With DFT (PBEsol), we obtain for AlPtSr₂ in R3m (-1% [112̄0] uniaxial strain) an average DOS within approximately ±0.2 eV of the Fermi level of 0.823 states/eV per atom, a mean Fermi velocity ⟨v_F⟩ of 4.076 10⁵ m/s, a strain energy of 0.207 meV per atom and a longitudinal stress in uniaxial tension (+) or compression (−) of -0.222 GPa.
Calculations on Zr2MoCu in P4/mmm (on the lattice of Zr2MoAu) with r2SCAN meta-GGA (remark: doubtful; without LO-TO splitting) yield a maximum zone-center phonon frequency (no LO-TO splitting) of 208 cm⁻¹.
Calculations on Mg₄CsSb₃ in P4/mmm with LDA (VWN) yield a calculated minimum direct band gap of 0.998 eV.
With DFT (PBEsol), we obtain for Ba2Ag6SnPb in Amm2 an E_form of -0.23 eV per atom.
With r2SCAN meta-GGA, we obtain for AlSbO3 in R3m a cell volume per atom of 11.3 Å³/atom.
With r2SCAN meta-GGA, we obtain for B3 magnesium selenide ((110) in-plane biaxial strain of -0.75%) a cell volume per atom of 26.0 Å³/atom.
Calculations on CoZr₂ in I4/mmm with DFT-LDA yield a lowest zone-center optical phonon frequency (negative if imaginary) of 137.6 cm⁻¹.
With HSE06 hybrid DFT, we obtain for SnCdMgS₃ in P3m1 (+1% (112̄0) biaxial strain, out-of-plane dimension fixed) (remark: without LO-TO splitting) a maximum zone-center phonon frequency (no LO-TO splitting) of 294 cm⁻¹.